| Compound | Case | Functional | Remark | Segregation energy from its most stable site in bulk Mo (negative if bound) [eV] |
|---|---|---|---|---|
| diffusion of N along the Mo(110)–TiN(111) coincidence boundary, TiN being Ti-terminated | 14:13 lattice match, 0.8° rotation, strains of 0.2% and -2.7% in TiN | RPBE | the same calculation in r2SCAN missed its lab check; an idealized interface | -2.59 |
| grain boundary diffusion of Ag in bcc Mo along the Σ3(112)[1-10] symmetric tilt boundary | - | DFT-PBEsol | the same calculation in r2SCAN missed its lab check | -0.37 |